DFT results

With HSE, we obtain for an O vacancy near an interface of the ZrO2/SiO2/Si(001) stack (2.8 Å into the amorphous ZrO2 from interface 3, the second interface of SiO2 with ZrO2, at a site bonded to 4 Zr) (remark: one site in one model; the glass itself may hold the carrier; the defect moves or rebonds away from this site; a lower structure may be missing; this method missed its lab check) an energy of the +2/0 charge transition level above the valence-band maximum of silicon of 0.77 eV, a thermodynamic transition level (+2/0), energy below the conduction band minimum of Si of 0.36 eV, a +2/0 trap level above the valence band edge of amorphous ZrO2 of 4.02 eV, a conduction band minimum of amorphous ZrO2 minus the (+2/0) charge transition level of 1.04 eV, a +2/0 trap level above the valence band edge of amorphous SiO2 of 4.62 eV and a conduction band minimum of amorphous SiO2 minus the (+2/0) charge transition level of 2.85 eV.

Calculations on a Si vacancy near the interface of Si4O5N2 on Si(001) (3.4 Å into the Si from interface 1) with HSE (remark: one site in one model; one charge is only metastable; a nearby site is lower; a lower state of another sort isn't counted; this method missed its lab check) yield an energy of the +2/+1 charge transition level above the valence-band maximum of silicon of -0.14 eV.

With TASK, we obtain for a Si dangling bond (backed by three Si, a centre of the Pb family) with N in place of the Si near the interface of Si2N2O layer on Si(001) (0.9 Å into the Si from interface 1) (remark: one site in one model; the same calculation in HSE06 missed its lab check) an energy of the 0/-1 charge transition level above the valence-band maximum of silicon of 0.43 eV.

Calculations on an O vacancy near the HfO2-on-Si(001) interface after H addition to the defect (6.5 Å into the amorphous HfO2 from interface 1, the upper (001) face of Si against HfO2) with HSE (remark: one site in one model; one charge is only metastable; the passivant doesn't stay bonded at the defect; an unsure charge correction; its depth differs with its charge; this method missed its lab check) yield an energy of the +3/+1 charge transition level above the valence-band maximum of silicon of -0.08 eV.

Calculations on a regular Si-Si bond with added N near the interface of SiO2 on Si(001) (model 2) (1.9 Å into the Si from interface 1) with HISS (remark: one site in one model; one charge is only metastable; its rebonding leaves an atom further out short of a bond; the same calculation in HSE06 missed its lab check) yield an energy of the 0/-1 charge transition level above the valence-band maximum of silicon of 1.44 eV.

With HSE, we obtain for an O vacancy with added F near the interface of Al-doped HfO2/SiO2 on Si(001) (0.5 Å into the amorphous SiO2 from interface 2, the first interface of SiO2 with HfO2) (remark: one site in one model; one charge is only metastable; includes a wider rearrangement of the stack; this method missed its lab check) an energy of the +1/0 charge transition level above the valence-band maximum of silicon of 2.08 eV.

Calculations on an O vacancy near an interface of the Hf0.5Zr0.5O2/SiO2/Si(001) stack (0.9 Å into the amorphous SiO2 from interface 2, the first interface of SiO2 with Hf0.5Zr0.5O2, at a site bonded to 1 Si + 1 Zr) with TASK (remark: one site in one model; one charge is only metastable; the same calculation in HSE06 missed its lab check) yield an energy of the +1/0 charge transition level above the valence-band maximum of silicon of -0.18 eV.